First-principles data

Within PBEsol, LiSr2InSb2 in Pmn21 (+1.5% shear strain between [010] and [001]) is found to have a calculated Eg of 0.00 eV.
In the lab, BP (adamantine, F-43m) shows a band gap of 2.0 eV (300 K). hexagonal BP in P-6m2, #187 was studied in HSE06@PBE, where its calculated Eg equals 1.05 eV.
Within AM05, tetragonal PbZrO3 in P4mm, #99 is found to have a calculated Eg of 2.18 eV.
Within HSE06@PBE, monoclinic ordered Ge1.5Si1.5N4 in Pm, #6 (+2.4% equibiaxial strain in (100), other strain components zero) is found to have a calculated Eg of 3.84 eV.
SnSi3C4 in P3m1 was studied in HSEsol, where its calculated Eg equals 1.87 eV.
Within HSE06, tetragonal La2LuFeO6 in P4/mmm, #123 (at 5 GPa) is found to have a calculated Eg of 0.00 eV.
rhombohedral ordered In1.5Ga0.5S3 in R3, #146 (uniaxial [11-20] strain of +1.5%) was studied in HSE06@PBE (remark: doubtful: the step to a band edge, which was taken from another method's bands, may not hold here), where its calculated Eg equals 0.96 eV.
Within HSE06@PBE, GaAl5As6 in Pmm2 is found to have a calculated Eg of 2.07 eV.